YNi4As2 (space group P42/mnm), neutral Y vacancy, 28-atom cell, from the pure elements | r2SCAN | E_f: 3.62 eV
Sc3SiS2 (space group Immm, No. 71), neutral S self-interstitial (S_i), 30 atoms per supercell, pure elements as reference | HSE06 (remark: doubtful: it includes the strain energy of another functional's geometry) | E_f: 1.80 eV
Cu2SiSe4 (space group I-42m, No. 121), neutral Cu-on-Si antisite defect (Cu_Si), 35 atoms per supercell, pure elements as reference | HSE06 (remark: doubtful: it includes the strain energy of another functional's geometry) | E_f: 2.71 eV
TaW3SSe7 (space group Cm), neutral W vacancy (next to 2 S and 4 Se), 24-atom cell, from the pure elements | HSE06+D3(BJ) (remark: doubtful: it includes the strain energy of another functional's geometry) | E_f: 5.52 eV
CaZnSn (space group F-43m, No. 216), neutral Ca-on-Sn antisite defect (Ca_Sn), 24 atoms per supercell, pure elements as reference | r2SCAN | E_f: 2.73 eV
LaRh2Cu4 (space group I4/mmm, No. 139), neutral La vacancy (V_La), 28 atoms per supercell, pure elements as reference | MS1 (remark: doubtful: it includes the strain energy of another functional's geometry) | E_f: 3.55 eV
Sn5Ge6Si5 (space group P3m1, No. 156), neutral Sn vacancy (V_Sn) (next to 3 Ge and 1 Si), 64 atoms per supercell, pure elements as reference | r2SCAN | E_f: 2.49 eV
MgZn7S8 (space group P3m1, No. 156), neutral Mg-on-Zn antisite defect (Mg_Zn) (site 1 of 3), 32 atoms per supercell, pure elements as reference | HSE06 (remark: doubtful: it includes the strain energy of another functional's geometry) | E_f: -1.10 eV
InGa2AlAs4 (space group I-42m, No. 121), neutral interstitial Li atom (Li_i), 32 atoms per supercell, pure elements as reference | MACE-MPA-0 (machine-learned potential) | E_f: -0.35 eV
SnSi11 (space group P31m, No. 157), neutral interstitial H atom (H_i), Si-rich environment, 36 atoms per supercell | MACE-MPA-0 (machine-learned potential) | E_f: 0.85 eV
Co5NiSe8 (space group I-4m2, No. 119), neutral interstitial O atom (O_i), 28 atoms per supercell, pure elements as reference | N12 (remark: doubtful: it includes the strain energy of another functional's geometry) | E_f: 0.15 eV
Sr2Rh3CuGa4 (space group P-4m2, No. 115), neutral interstitial H atom (H_i), 30 atoms per supercell, pure elements as reference | r2SCAN | E_f: 0.08 eV